Calculated properties

Ni$_{3}$Y$_{4}$Ge (Pmm2) was studied in r2SCAN, where its V/N equals 21 Å^3/atom.